Simulation summary

kesterite copper zinc germanium sulfide, temperature: 300 | r2SCAN | lattice thermal conductivity along c at 300 K by the Boltzmann equation in r2SCAN 8.23 W/(m K)
BeHgGe₂P₄ (space group No. 82) | HSE06 with spin-orbit coupling where it matters, averaged at 300 K, over all directions | mean hole mass in HSE06 0.39 mₑ